Calculated properties

Calculations on a slab cut parallel to the (11-20) plane of Al₄IrNi₂Rh (~8 Å thick ({110} of the parent cubic lattice)) with DFT (r2SCAN) yield a work function of 4.93 eV. With WC, we obtain for the Pd₄SnY₂ (10-11) surface in R-3m (3.9 Å slab) a work function of 3.74 eV. Calculations on the (100) surface of LaPdGe2Si in I4mm (4.4 Å film) with DFT (r2SCAN) yield a work function of 4.25 eV. Calculations on the TiZn₃ (0001) surface in P6₃/mmc (6.4 Å slab) with hybrid DFT (HSE06) yield a work function of 4.12 eV. With DFT (r2SCAN), we obtain for the AuMg₃Pd₂Sc₃ (10-10) surface in P-62m (12.4 Å slab) a work function of 3.50 eV. With DFT (r2SCAN), we obtain for the PtTa (001) surface in Pmma (9.9 Å slab) a work function of 4.07 eV. With HSEsol, we obtain for a slab cut parallel to the (010) plane of HfSc₅Zn₆ (approx. thickness: 14 Å, orientation: {110} (parent cubic basis), substitution: Zr for outermost Sc) a work function of 4.22 eV. With N12, we obtain for the LiRhSe₂ (10-10) surface in P-3m1 (16.3 Å slab) (remark: doubtful) a work function of 4.87 eV. With r2SCAN+D3(BJ), we obtain for the (100) surface of In2AsSb in P4/nmm (8.5 Å film) a work function of 4.54 eV. Calculations on the AuCa₂Ge₂ (010) surface in C2/m (8.9 Å slab) with r2SCAN+SOC yield a work function of 3.38 eV. Calculations on a (100) film of SrAu5Zn (about 11 Å thick, with Ag for the outermost Au) with DFT (r2SCAN) yield a work function of 4.11 eV. With DFT-PBEsol, we obtain for the (001) surface of Ag4Cu in Cmcm (4.0 Å film) a work function of 4.59 eV. With HSE06+D3(BJ), we obtain for a two-dimensional (2D) nanosheet of Nb₂Se₃ in P3m1 (2-layer stack) (remark: doubtful) a work function of 5.32 eV. Calculations on the (110) surface of Y3Sc7 in C2/m (9.0 Å film) with DFT (r2SCAN) yield a work function of 2.97 eV. Calculations on the AlAu₂ (010) surface in Cmc2₁ (13.3 Å slab) with DFT (r2SCAN) yield a work function of 4.74 eV. With LDA+SOC, we obtain for the Ge₂LaMnPd (100) surface in I-4m2 (4.2 Å slab) a work function of 3.98 eV.